compound & space group & case & method & remark & result \\
\hline
SrThSc$_2$Si$_2$ & I4mm & - & DFT (PBEsol) & - & total magnetic moment per atom 0.00 Bohr magnetons per atom \\
AcPt2Si2 & C2/m & (100) surface & DFT (r2SCAN) & - & surface energy σ 1.25 J m⁻² \\
rhombohedral LaAlO$_3$ & - & (11$\bar{2}$0) face, against: InP & band alignment (HSE06, as a correction to r2SCAN) & - & conduction-band discontinuity ΔE$_C$ with respect to InP (HSE06 hybrid functional) 2.04 eV; HSE06 VBO for holes coming from InP 1.92 eV; HSE06 limiting barrier height for carriers from InP 1.92 eV \\
RbKBi$_2$O$_6$ & R3 & - & DFT (r2SCAN) & - & formation energy per atom -1.27 eV per atom \\
BP:Be ([Be] = 10^19.6 cm⁻³, growth temperature 1100 °C, anion share 0) & - & - & r2SCAN & in holes, at the solubility limit & log10 of the maximum achievable doping in cm⁻³ 19.37 \\
AcPt$_2$Pb & Pmma & - & r2SCAN+rVV10 & - & total magnetic moment per atom 0.00 Bohr magnetons per atom \\
GaAs:Zn ([Zn] = 10^17 cm⁻³, growth temperature 650 °C, anion share 0.3) & - & - & HSE (33% exact exchange) defect energies in mass action & an upper limit & log10 of the compensating charge density in cm⁻³ 12 \\
Si: silicon with 1 F and 1 Sn added, and 3 Si removed, in charge state −1, structure 2d2a2c & - & - & PBEsol & - & energy relative to the starting structure -0.99 eV \\
CsMnO4 & F-43m & - & DFT (r2SCAN) & - & total magnetic moment per atom 0.00 Bohr magnetons per atom \\
H in W containing 4 ppm of vacancies at 480 °C & - & - & PBE with harmonic solubility and trapping & - & log10 of the apparent Sieverts constant in mol m⁻³ Pa^(−1/2) -3.28 \\
RhBe (B$_2$) under conditions of beryllium richness 0.6 & - & - & DFT (PBE) & - & average electronic work function (EWF) 4.29 eV; mean surface stress -0.459 N/m \\
Sr$_2$YSbO$_6$ & P2$_1$/c & - & r2SCAN (on a learned potential's structures, which DFT didn't relax again where its forces were small, with any size correction from that potential's own relaxations) & - & migration energy of interstitial copper 1.05 eV \\